Computed values

PBE predicts that a two-dimensional crystal of boron antimonide (BSb) (in-plane εxx = εyy = +1%) has an IP of 4.66 eV.

PBE predicts that a two-dimensional crystal of hafnium disulphide (HfS2) (uniaxial Δa/a0 = -2%, with a the shortest lattice vector) has an IP of 6.29 eV.

PBEsol predicts that a two-dimensional crystal of HfSn3Se6S2 (in-plane εxx = εyy = +0.75%) has an IP of 6.15 eV.

RPBE+D3 predicts that a two-dimensional crystal of LiBiCl4 has an IP of 7.30 eV.

HSE06 gives a two-dimensional crystal of ordered MoSe0.5Te1.5 (uniaxial Δa/a0 = -1%, with a the shortest lattice vector) (remark: doubtful) an IP of 5.46 eV.

HSE06 gives a sheet of ZrSnS4 an IP of 7.16 eV.

PBE predicts that a two-dimensional crystal of Bi2Sb4Te9 (in-plane εxx = εyy = -1%) has an IP of 5.05 eV.

LDA predicts that a sheet of Ge4NBr4Cl (remark: doubtful) has an IP of 5.85 eV.

r2SCAN+rVV10 gives a two-dimensional crystal of ordered Sn0.5Si0.25Ge0.25Se2 (in-plane εxx = εyy = +1.2%) an IP of 6.19 eV.

HSE06@PBE gives a two-dimensional crystal of LaLuGeI2 (in-plane εxx = εyy = -1.2%) (remark: doubtful) an IP of 4.55 eV.

r2SCAN predicts that a two-dimensional crystal of NbSI2 has an IP of 5.48 eV.

PW91 predicts that a sheet of SnSO4 has an IP of 7.75 eV.

PBE gives a sheet of InGaS2 (+2% biaxial strain in its plane) (remark: doubtful) an IP of 6.16 eV.

HSE06 gives a two-dimensional crystal of ordered MoS1.5Se0.5 (remark: doubtful) an IP of 6.37 eV.

PBE0@PBE gives a two-dimensional crystal of zirconium(IV) sulfide (ZrS2) (uniaxial Δa/a0 = -0.75%, with a the shortest lattice vector) an IP of 7.31 eV.

WC predicts that a two-dimensional crystal of gallium(II) selenide (GaSe) has an IP of 5.88 eV.